DFT results

PET-OMAD-S (machine-learned potential) gives Ta2Nb3P5 (R-3m) (remark: without LO-TO splitting) a highest optical phonon frequency at Γ of 414 cm⁻¹.